Computed values

We ran SevenNet-l3i5 (machine-learned potential) on tetragonal MgCdZn₂O₄ [P-4m2, No. 115] (1/1 SL) and found that its compression modulus is 118 GPa. We ran hybrid DFT (HSE06) on monoclinic ordered Sn₀.₅Ge₀.₅Se [Cm, No. 8] and found that its computed band gap is 0.29 eV. We ran DFT-PBEsol on Hf3ZrSi2N2 [Pm] and found that its crystal density is 10.01 g/cm³, its average nearest-neighbor distance is 2.295 Å, its lattice parameter along the a axis is 5.464 Å, its b is 3.268 Å, its cell parameter along the c axis is 6.855 Å and its conventional unit cell angle β is 105.7 °. When tetragonal FeCo₂Ni [P4/mmm, No. 123] is calculated with DFT (r2SCAN), the magnetization M is 1.78 μ_B/atom. When tetragonal Li₂MgAg [P4/mmm, No. 123] (1/1 SL) is calculated with DFT-PBE, the computed band gap is 0.00 eV. When Hf2ZrCB2 [P3m1] is calculated with WC (remark: doubtful: it includes the strain energy of another functional's geometry), the E_f is -0.61 eV per atom. When monoclinic InAlGaN₂Sb [Cm, No. 8] (1/1 SL) is calculated with revTPSS, the average DOS within approximately ±0.4 eV of the Fermi level is 0.179 states/eV per atom. We ran DFT-PBE on tetragonal CeYCu₄Si₂Ge₂ [P4mm, No. 99] (1/1 SL) and found that its average DOS within approximately ±0.4 eV of the Fermi level is 0.774 states/eV per atom, its spin polarization near EF is 33.24 % and its maximum site-projected spin moment is 0.395 μ_B. When trigonal YLuO₃ [P-3m1, No. 164] (2/2 SL) is calculated with HSE06@PBE, the computed band gap is 5.92 eV. We ran WC on monoclinic GaAlSbAs [Cm, No. 8] (2/2 SL) (remark: doubtful: it includes the strain energy of another functional's geometry) and found that its E_f is -0.23 eV per atom. We ran DFT-PBEsol on Cs2MgCdBr6 [P-3m1] (1 + 1 superlattice) and found that its atomic volume is 32.8 A^3/atom. We ran DFT (LDA) on a sheet of GaTe (gallium telluride) (bilayer, one layer rotated by 180°, Te at the hollow site) and found that its electron affinity (EA) is 4.28 eV. We ran DFT (r2SCAN) on trigonal CoPt₂Cu₃ [P3m1, No. 156] and found that its computed band gap is 0.00 eV. When a sheet of ordered In₀.₅Ga₀.₅S (two monolayers stacked with a 180° twist, sulfur above gallium) is calculated with r2SCAN+D4 (remark: doubtful), the IP is 5.99 eV. When cubic RuSi₂ [Fm-3m, No. 225] is calculated with DFT-PBEsol, the atomic volume is 14.9 A^3/atom. We ran optB86b-vdW on a sheet of HfSTe (two monolayers in the same orientation, sulfur above sulfur) and found that its average DOS within approximately ±0.2 eV of the Fermi level is 0.223 states/eV per atom. When rhombohedral Li₂TaNbO₆ [R3, No. 146] (2/2 SL) is calculated with PET-OMat-S+D3(BJ) (machine-learned potential), the atomic volume is 10.6 A^3/atom. When TaNbSi2C4 [P3m1] (1 + 1 superlattice) is calculated with PET-OMAD-S (machine-learned potential), the E_f is 0.10 eV per atom. We ran DFT (r2SCAN) on tetragonal LiSc [P4/mmm, No. 123] (1/1 SL) and found that its atomic volume is 22.3 A^3/atom. We ran PBE+D3(BJ) on a sheet of Ga2TeSe (two layers, turned 180°, Se over a hollow) and found that its interlayer binding energy of the bilayer is 0.305 J/m2. We ran rev-vdW-DF2 on a sheet of GeSb₂S₄ (parallel-stacked bilayer with S directly above non-interfacial S) and found that its average DOS within approximately ±0.2 eV of the Fermi level is 0.128 states/eV per atom and its interlayer binding energy of the bilayer is 0.326 J/m2. We ran PET-OMat-S (machine-learned potential) on TmFe2Si2 [I4/mmm] and found that its atomic volume is 14.6 A^3/atom. When trigonal NaTi₂O₃ [P-3m1, No. 164] is calculated with DFT-PBE (remark: doubtful: the average over energy may be far from the value at the Fermi level itself, and can even change the other way), the average DOS within approximately ±0.4 eV of the Fermi level is 0.347 states/eV per atom. We ran PET-OMat-S (machine-learned potential) on Ti2NiCu [P4/nmm] and found that its atomic volume is 13.9 A^3/atom. When a sheet of Zn₂AsBr (bilayer, parallel stacking, Br over Zn) is calculated with PBE+D3(BJ) (remark: doubtful), the work function is 3.99 eV. When trigonal CaMg₂Sb₂ [P-3m1, No. 164] is calculated with DFT-PBE, the orientationally averaged effective hole mass (harmonic average) is 0.213 m0. When monoclinic Ru₂Pt₂GeSi₃ [Pm, No. 6] is calculated with DFT-PBE, the E_f is -0.59 eV per atom. We ran optB88-vdW on a sheet of TaS₂ (tantalum disulfide) (bilayer, 0° twist, S at the hollow site) and found that its work function is 6.09 eV. When a sheet of BiSbTe₃ is calculated with DFT (r2SCAN) (remark: doubtful), the IP is 5.29 eV. We ran PBE+D3(BJ) on a sheet of InTe (indium monotelluride) (two monolayers in the same orientation, tellurium above tellurium) and found that its computed band gap is 1.21 eV. We ran DFT-PBEsol on monoclinic ScGaAl₂O₆ [Cm, No. 8] (1/1 SL) and found that its orientationally averaged effective hole mass (harmonic average) is 5.302 m0. When tetragonal BaSrTi₂O₆ (BST50) [P4/mmm, No. 123] (1/1 SL) is calculated with GLLB-SC (remark: doubtful), the orientationally averaged effective hole mass (harmonic average) is 1.140 m0.